At the rev-vdW-DF2 level, the band of the Al-O stretch of O bonded to Al, Ga and In (mixed with the Ga-O stretch of O bonded to Al, Ga and In; the higher in wavenumber of 2 such; one mode per cell) at the reacting site after the step O-H* + O-AlMe2* → (O)2AlMe* + CH4 (earlier: AlMe3 monomer binds at O-H and loses Me as CH4) on a-InGaZnO4 terminated by OH at an areal density of 6.9 nm⁻² (in-plane cell area of 1.2 nm²) (remark: such values missed their lab check in r2SCAN+rVV10; one small patch, and a learned potential made the glass; the product may have lower forms) shows a harm. freq. of 747 cm⁻¹.

According to r²SCAN+rVV10, the removal of one surface atom as SiO(g) on O-covered CoSi2(111), Si-Co-Si trilayer terminated (16.4 O per nm², starting from the bare surface) (surface area of 1.10 nm² per cell) (remark: not checked against measurements; a rebuilt layer, which a real surface needn't reach; an upper bound; r2SCAN+rVV10's magnetism here may be an artefact; the slab may be too thin) has a removal energy of the most easily removed site found, with surface species providing any ligands of 5.55 eV.

At the harmonic transition-state theory on RPBE//rev-vdW-DF2 level, the reaction CH3CH(CH2)CH3* → CH3C(CH2)CH3* + H* on Al-terminated θ-CuAl2(001) precovered with 2.7 (Cp) per nm² (in-plane cell area 1.83 nm²) (remark: the layer rearranges into a higher form than its reference, and a lower one may exist) shows a decadic logarithm of the forward rate coefficient in s⁻¹ at 200 °C of -0.9, a decadic logarithm of the forward rate coefficient in s⁻¹ at 300 °C of 1.6, a decadic logarithm of the forward rate coefficient in s⁻¹ at 400 °C of 3.3 and a log10 of the reverse rate coefficient in s⁻¹ per surface site at 300 °C, for unit coverages of the reacting species of -3.2.

At the RPBE//r²SCAN+rVV10 level, the etch step (*Ge)2(*GeCl)SiCl + Cl(g) → (*Ge)(*GeCl)SiCl2 + *Ge• (Cl• breaking the Si-Ge back bond, from the Si side; Ge in place of three of the site's Si neighbours) on Si(100)-(2×1):Cl with one Cl on each dimer atom (surface area of 1.18 nm² per cell) (remark: r2SCAN+rVV10 missed its lab check on barriers; its electronic state is in doubt; semilocal DFT tends to lower or remove radicals' barriers; the saddle covers only part of the step; the saddle may be that of another motion) shows a reverse barrier from an intermediate of 0.43 eV.

At the harmonic transition-state theory on r²SCAN+rVV10//rev-vdW-DF2 level, Cu–CH3CH(CH3)NC(CH2)NCH(CH3)CH3 bond cleavage in Cu(CH3CH(CH3)NC(CH2)NCH(CH3)CH3)*, giving Cu* and CH3CH(CH3)NC(CH2)NCH(CH3)CH3*, on Al/Cu-terminated η2-CuAl(001) (axes b < c < a) (remark: the same calculation in rev-vdW-DF2 missed its lab check on barriers) shows a decadic logarithm of the forward rate coefficient in s⁻¹ at 200 °C of 1.9, a decadic logarithm of the forward rate coefficient in s⁻¹ at 300 °C of 3.9, a decadic logarithm of the forward rate coefficient in s⁻¹ at 400 °C of 5.3 and a log10 of the reverse rate coefficient in s⁻¹ per surface site at 300 °C, for unit coverages of the reacting species of 5.2.

According to RPBE on r²SCAN geometries, one impact of a neutral 50 eV Ar atom on α-cristobalite SiO2(101) with 4.9 single silanols per nm² (incident along the normal, aimed at a point 0.1 Å from the highest Si atom, on a line that passes 0.87 Å from O at the top and 1.68 Å from H 0.1 Å above the top, slab at 0 K, at the moment of the greatest force on the projectile) (remark: not checked against measurements; one trajectory, not a mean) has a potential energy V (zero for the slab at rest with the projectile far away) of 17.19 eV.

At the one-shot HSE06 on r²SCAN+rVV10 orbitals and geometries level, a free-standing (101) film of 8 cation layers cut from polar orthorhombic (Pca21) ZrO2 (polar axis c, at -1.5% biaxial strain, with 1 × (OH⁻ added on the positive face and H⁺ added on the negative face) per 36 Å² cell) (remark: not checked against measurements; the bare film is only metastable; sensitive to the arrangement of H) shows an ionisation energy minus that of the adsorbate-free film (taken from the bulk valence band edge, mean of both sides) of -0.37 eV.

At the HSE06 ΔSCF on r²SCAN geometries level, a Ga atom (with a share of the trapped electrons; neighbours O at 1.87, 1.87 and 1.94 Å; nearest metal Zn at 2.53 Å; 1.7 Å from the defect) at an O vacancy holding one H (charge -1; as H on metal; the missing O was bonded to 1 Ga and 3 Zn; nearest metals Zn at 1.5 Å, Ga at 1.7 Å, Zn at 2.0 Å, Zn at 2.3 Å and Ga at 3.5 Å) in In-Ga-Zn oxide (amorphous, 1:3:6 metal atomic ratio) (remark: not checked against measurements; a learned potential made the glass; metals trap two of the electrons, and in HSE06 such forms are almost never as stable as charge +1; without the cell's charged background, about 0.2 eV higher per unit of positive charge) shows a Ga 2p binding energy relative to the average for gallium in the defect-free film of -0.61 eV.

At the harmonic transition-state theory on RPBE//rev-vdW-DF2 level, the reaction Ni(CH2CHCH2)(Cp)* + H* → Ni(Cp)* + CH3CHCH2* on Al-terminated Ni2Al3(10-11) (remark: only an estimate, as no saddle converged) shows a log10 of the forward rate constant in s⁻¹ at 200 °C, per site at unit coverages of 0.8, a log10 of the forward rate constant in s⁻¹ at 300 °C, per site at unit coverages of 2.9, a log10 of the forward rate constant in s⁻¹ at 400 °C, per site at unit coverages of 4.3 and a log10 of the reverse rate coefficient in s⁻¹ per surface site at 300 °C, for unit coverages of the reacting species of -23.3.

According to r²SCAN on r²SCAN+rVV10 geometries, a free-standing (100) film of 6 cation layers cut from polar orthorhombic (Pca21) ZrO2 (polar axis c, 1×2 cell, bare, doped with 1 Sn for Zr per 51 Å² cell, dopants in the second cation layer) (remark: the same calculation in r2SCAN+rVV10 missed its lab check; the doped film is only metastable with the dopants in the middle) has a segregation energy from the film's middle (negative if favorable) of -0.060 eV per Sn.

At the PBEsol on rescaled r²SCAN geometries level, a free-standing 0.81 nm diameter [111] nanowire of OsAl (space group Pm-3m) (20 atoms per repeat, as Al10Os10) (remark: partly reconstructed from the ideal cut; functionals differ widely on its moments) shows a density of states at the Fermi level of 0.749 states/(eV atom).

According to PBEsol ΔSCF on r²SCAN+rVV10 geometries, a C atom (bonded to 2 C and F) of intact adsorbed hexafluorobutadiene on bare (10-10) face of AlN (coverage = 1.08/nm2) (remark: not checked against measurements; at best metastable, as a reacted form is lower; less sure, as electrons probably drifted into a level that the hole pulls down) has a ΔE_B(C 1s) relative to C(2 C, F) in gaseous C4F6 of -1.93 eV.

At the PBEsol on HSE06 geometries level, a Co atom occupying a Sn lattice site (Co_Sn) in rutile SnO2 (charge +1, spin 1, about C2v symmetry, nucleus: Sn with 6 O at 2.06 to 2.09 Å, 3.15 Å from the atom with the most spin, mean of 2 alike) (remark: the ground state is unsure; another electronic state than HSE06's; not a gapped ground state in this method) shows a site spin magnetisation (Voronoi-cell integration) of -0.002 electrons.

At the B3LYP-D4/C-PCM level, TS2, H3O⁺-mediated aqueous hydrolysis of Si-N in the cluster Si(NH2)2(OH)-NHSiH3 (silicon nitride model) (1 further explicit water, etchant at 1 mol/L, associative path; at this point: 2 H transfers) shows a Si(central)–N(leaving) bond length of 1.719 Å and an imaginary-mode frequency ν_i (magnitude) of 872 cm⁻¹.

According to RPBE//r²SCAN+rVV10, a neutral Ga atom on Ge's site in clean Ge(001)-2×1, strained by −3.0% in its plane (1.20 nm² cell) (remark: r2SCAN+rVV10 missed its lab check) has an E(layer 6) − E(layer 9) of -0.02 eV.

At the r²SCAN+rVV10 level, perovskite-phase PbTiO3 (film with -2% biaxial strain in the (110) plane, Pm symmetry) (remark: not checked against measurements) shows an effective coordination number (ECoN) of Ti of 5.1, a largest Ti displacement magnitude u_max from ideal positions of 0.27 Å and a largest O displacement magnitude u_max from ideal positions of 0.02 Å.

At the r²SCAN+rVV10 level, the reaction AsH3(g) + Cl* → AsH2* + HCl(g) (exchange with a surface group; the molecule's H atom bonds to the surface group's Cl atom, and the rest of the molecule stays on the surface) at a surface Al atom on otherwise uncovered AlAs(110) (a neighbouring As is H-terminated, 1.36 nm² supercell) (remark: the saddle may be that of another motion) shows a TS bond length of the new H-Cl bond of 1.32 Å, a saddle-point distance R(As···H) of the bond broken in the reaction of 2.96 Å and a saddle-point distance R(Al···Cl) of the bond broken in the reaction of 2.57 Å.

According to DFT-r2SCAN, cleavage on the (111) plane of ZnSe (space group No. 216) (cleavage between adjacent Zn and Se planes spaced 2.45 Å apart) has a traction at a rigid opening displacement of 1.4 Å of 9.55 GPa, a traction at a rigid opening displacement of 1.9 Å of 5.93 GPa, a traction at a rigid opening displacement of 2.6 Å of 2.81 GPa and a traction at a rigid opening displacement of 3.6 Å of 0.94 GPa.

According to DFT-r2SCAN, an O atom (bonded to 4 Zn; 2.80 Å from the defect) at an O vacancy holding one H (charge -1; as H on metal; the missing O was bonded to 1 Ga and 3 Zn; nearest metals Zn at 1.7 Å, Ga at 1.9 Å, Zn at 1.9 Å, Zn at 2.0 Å and Zn at 3.5 Å) in a-GaZnO (Ga:Zn = 1:2) (remark: such values missed their lab check; a learned potential made the glass; it may ionize in a larger cell; metals trap two of the electrons, and in HSE06 such forms are almost never as stable as charge +1) has a ¹⁷O quadrupolar coupling constant C_Q of -1.96 MHz and an electric field gradient asymmetry parameter of 0.57.

According to RPBE//rev-vdW-DF2, the reaction Ru(C2H5)Cp(CO)2* + H* → Ru(C2H5)(CO)2* + CpH* on Ru(10-11) (remark: this method puts whole depositions too far uphill) has a reaction energy at infinite separation of the adsorbed species of -0.85 eV.

According to ωB97M-V//ωB97X-D3(BJ), gas-phase abstraction from SiCl(CH3)3 by atomic bromine to form SiCl(CH2)(CH3)2 and HBr (remark: this method missed its lab check on activation energies; the saddle lies below the separated products; a lower saddle may exist) has an enthalpy barrier at 298 K with respect to the free reactants on the doublet potential energy surface of 59.1 kJ/mol.

At the DFT-HSE06 level, the Ga-vacancy pair (Ga_As–Vac_As) in zinc blende GaAs (charge 0, spin 1/2, about C1 symmetry, nucleus: As with 4 Ga at 2.45 to 2.47 Å, 4.21 Å from the atom with the most spin) shows a site spin magnetisation (Voronoi-cell integration) of 0.025 electrons, a N_s↑ − N_s↓ in the atom's PAW sphere of 0.001 electrons, a p contribution to the site's PAW-sphere spin magnetisation of 0.012 electrons and a d-orbital spin population in the atom's PAW sphere of 0.001 electrons.

According to DFT-HSE06, N on O's site near the interface of Al2O3 on Al0.25Ga0.75N(0001) (1.1 Å into the amorphous Al2O3 from interface 2, the N face, (000-1), of Al0.25Ga0.75N against Al2O3, at a site bonded to 3 Al) (remark: one site in one model; this method missed its lab check) has a +1/0 trap level above the Al0.25Ga0.75N valence band edge of 0.94 eV, a trap level (+1/0) below E_C of Al0.25Ga0.75N of 2.78 eV, a Fermi level above the amorphous Al2O3 VBM at which charge states +1 and 0 have equal formation energy of 1.88 eV, an E_C − E_t (+1/0, a-Al2O3) of 3.56 eV, a 0/-1 trap level above the Al0.25Ga0.75N valence band edge of 2.15 eV and a trap level (0/-1) below E_C of Al0.25Ga0.75N of 1.56 eV.

At the CCSD(T)//ωB97X-D3(BJ) level, the gas-phase ion-pair formation e⁻ + SiI(NMe2)2 → Si(NMe2)2⁺ + I⁻ + e⁻ (remark: not checked against measurements) shows a thermochemical reaction threshold ΔE(0 K) of 5.98 eV.

At the ωB97X-D3(BJ) level, the gas-phase abstraction Ru(Me-amd)2(CO)2 + OH → Ru(CH3NC(CH3)NCH2)(Me-amd)(CO)2 + H2O (Me-amd: N,N'-dimethylacetamidinate) shows a Hirshfeld charge of Ru in the first product of 0.42 e, an O–H internuclear separation for the new bond in the second-listed product of 0.96 Å, a Mayer bond index for the O-H bond formed in the second product of 1.00 and a Hirshfeld charge on O in the second product of -0.33 e.

At the PBEsol on HSE06 geometries level, the N-Si pair (N_O–Si_Ge) in argutite (GeO2) (charge 0, spin 1/2, about C2v symmetry, nucleus: Ge with 6 O at 1.88 to 1.93 Å, 4.41 Å from the atom with the most spin) (remark: the isotropic part lacks core polarization) shows an isotropic ⁷³Ge hyperfine constant of 1.53 MHz and a ⁷³Ge axial hyperfine parameter b (defined by A∥ = a + 2b) of 0.03 MHz.

At the ωB97M(2) with measured sublimation enthalpies and rev-vdW-DF2's formation energy of the solid level, the reaction Ni(iPr-amd)2(g) + 3 Al(C2H5)3(g) → NiAl(s) + 2 Al(iPr-amd)(C2H5)2(g) + 5 C2H4(g) + 5/2 H2(g) (iPr-amd: N,N'-diisopropylacetamidinate) (remark: the same calculation in ωB97M-V missed its lab check) shows a change in enthalpy on reaction, ΔH, at 298 K of -1.49 eV.

At the r²SCAN+rVV10 level, the reaction H(g) + SiH3* → SiH2* + H2(g) (abstraction by a radical) at a surface C atom on otherwise H-covered diamond(111) (a neighbouring C bears H, 0.88 nm² cell) shows a d(H–H) at the TS (bond formed) of 2.04 Å, a R(Si-H) in the transition-state geometry, bond broken of 1.49 Å and a lower bound on the size of the imaginary frequency along the reaction coordinate at the TS of 118 cm⁻¹.

According to harmonic transition-state theory on RPBE//rev-vdW-DF2, the dissociation of adsorbed SiCl2 into adsorbed SiCl and Cl on Co/Si-terminated CoSi(100) with 10.2 preadsorbed O atoms per nm² (in-plane cell area 1.17 nm²) (remark: the saddle has no imaginary mode on a rigid slab; the surface itself rearranges; counts from the reactant's rearranged layer; may include a further rebuilding of the surface; any barrier to entering the layer is left out) has a log10 of the reactive sticking coefficient at 300 °C, neglecting site blocking by the layer of 0.0.

According to DFT-HSE06, the Hf-Mg pair (Hf_Al–Mg_Al) in α-Al2O3 (space group No. 167) (charge +1, spin 1/2, about C1 symmetry, nucleus: O with 3 Al at 1.84 to 2.02 Å and 1 Mg at 2.36 Å, with the most spin) has a ¹⁷O Fermi contact term of -50.3 MHz, an anisotropic ¹⁷O hyperfine coupling constant b (A∥ = a + 2b) of -96.4 MHz, a ¹⁷O quadrupole coupling constant of -10.3 MHz, an asymmetry parameter η of 0.31, a site spin magnetisation (Voronoi-cell integration) of 0.607 electrons and a N_s↑ − N_s↓ in the atom's PAW sphere of 0.011 electrons.

At the CCSD(T)//ωB97X-D3(BJ) level, gaseous (SiCl3)2O (name: hexachlorodisiloxane) (remark: not checked against measurements) shows an anion vertical electron detachment energy (VEDE) of 2.99 eV.

According to HSE06 on r²SCAN geometries, an In atom (bonded to 5 O; 3.14 Å from the defect) at interstitial H (charge -1; as H on metal; nearest metals Zn at 1.7 Å, Zn at 1.8 Å, Zn at 2.9 Å, Zn at 2.9 Å and In at 3.1 Å) in In-Ga-Zn oxide (amorphous, 5:1:6 metal atomic ratio) (remark: such values missed their lab check, which had only other elements; a learned potential made the glass; usually not the lowest form at this charge) has a ¹¹⁵In quadrupole coupling C_Q (eQV_zz/h) of 209 MHz.